Simulation summary

At the N12 level, NiNb2O6 (Cmmm) (remark: not the ground state; doubtful: it includes the strain energy of another functional's geometry) shows a heat of formation of -2.14 eV atom⁻¹.
At the r²SCAN level, Ca2Pt6Si (C2/m) shows a heat of formation of -0.91 eV atom⁻¹.
According to LDA, C7H5Cl2NO2 (P-1) (remark: doubtful: it includes the strain energy of another functional's geometry) has a heat of formation of -0.32 eV atom⁻¹.
According to HSE06, SrNiPdSi (P-6m2) (remark: doubtful: it includes the strain energy of another functional's geometry) has a heat of formation of -0.63 eV atom⁻¹.
At the BEEF-vdW level, Pb3Fe2O4Cl2 (I4/mmm) (remark: doubtful: it includes the strain energy of another functional's geometry) shows a heat of formation of -1.09 eV atom⁻¹.
According to PBEsol, U3Si2B2 (I4/mmm) has a heat of formation of 0.00 eV atom⁻¹.
At the SevenNet-0 (machine-learned potential) level, BaTi2SnO6 (P4/mmm) shows a heat of formation of -2.68 eV atom⁻¹.
At the HSE06 level, TaTiNbW4Cr (R-3m) (R-3m-type order, 0% pairs of dissimilar atoms) (remark: doubtful: it includes the strain energy of another functional's geometry) shows a heat of formation of 0.17 eV atom⁻¹.
According to PET-OMAD-S (machine-learned potential), ordered CdBeS0.5Se1.5 (P3m1) has a heat of formation of -0.63 eV atom⁻¹.
At the N12 level, Ag12Ga3Au (Fmm2) (remark: doubtful: it includes the strain energy of another functional's geometry) shows a heat of formation of -0.06 eV atom⁻¹.
At the PBEsol level, Na2MoOCl5 (I4mm) shows a heat of formation of -1.43 eV atom⁻¹.
According to MACE-MPA-0 (machine-learned potential), Rh3AgCu2Al2 (Pmmm) has a heat of formation of -0.44 eV atom⁻¹.
According to MACE-MPA-0 (machine-learned potential), NiAg7 (I4/mmm) has a heat of formation of 0.09 eV atom⁻¹.
According to rVV10, SiTe2 (P6_3/mmc) has a heat of formation of 0.29 eV atom⁻¹.
At the MACE-MPA-0+D3(BJ) (machine-learned potential) level, SrAg2SiO3Se (P1) shows a heat of formation of -1.70 eV atom⁻¹.
According to HSE06, TlSe-type InGaSe2 (I4/mcm) (started as P4/ncc) (remark: doubtful: it includes the strain energy of another functional's geometry) has a heat of formation of -0.61 eV atom⁻¹.